compound  space group  case  method  result
ZrSn2S6  C2/m  sheet, 2 layers  DFT (LDA)  computed band gap 0.72 eV
Mo4S6TeSe  Cm  neutral Mo vacancy (site 4 of 4), 24-atom cell, from the pure elements  DFT (LDA)  E<sub>form</sub> 4.89 eV
triclinic InGaSb<sub>2</sub>  No. 1  Zn<sub>In</sub> (site 1 of 3), site fraction 1/6  DFT-PBEsol  lattice parameter along the a axis 4.389 Å; cell length b 7.725 Å; lattice parameter c 11.74 Å; average bond length at the dopant site (4 nearest neighbors) 2.622 Å; relative variation of the volume per atom -2.523 %
(10-10)-oriented rhombohedral RhCo surface  No. 166  thickness t = 6.1 Å  DFT-PBEsol  WF 4.43 eV